DFT results

| Compound | System | Functional | Remark | log10 kf(200 °C) in s⁻¹ | log10 kf(300 °C) in s⁻¹ | log10 kf(400 °C) in s⁻¹ |
|---|---|---|---|---|---|---|
| the reaction chd* → cyclo[CH2CHCHCHCHCH]* + H* on Mo(110) precovered with 2.7 CH2CHCH2 per nm² | 1.12 nm² cell, chd: 1,3-cyclohexadiene | harmonic transition-state theory on optB88-vdW//rev-vdW-DF2 | the same calculation in rev-vdW-DF2 missed its lab check on clean surfaces' barriers; the layer rearranges into a higher form than its reference, and a lower one may exist; may be too fast, as any rise to the separated fragments isn't counted | 11.4 | 11.7 | 11.9 |